Calculated properties

DFT-HSE06 run on Al2O3/Ga-terminated GaAs(001), Ga atom (bonded to 1 O at 2.26 Å and 2 As at 2.58 to 2.65 Å; 0.0 Å from the defect's centre; 0.2 Å into the GaAs from the interface) at a Ga dangling bond (backed by two As and one O) (charge -1; 0.2 Å into the GaAs from the interface) in a stack (remark: one small model of the interface; includes a wider rearrangement of the stack) finished: net charge on Ga from ground-state IAO population analysis = 0.14 e
DFT-HSE06 run on a-Al2O3-coated a-In3GaZn2O8, Ga atom (bonded to 4 O at 1.78 to 1.92 Å; 2.6 Å from the defect's centre; 0.9 Å into the amorphous In3GaZn2O8 from the interface) at an O vacancy with added H (charge +3; 0.9 Å into the amorphous In3GaZn2O8 from the interface) in a stack (remark: one small model of the interface; includes a wider rearrangement of the stack; atoms move off their sites; the passivant doesn't stay bonded at the defect) finished: net charge on Ga from ground-state IAO population analysis = 1.12 e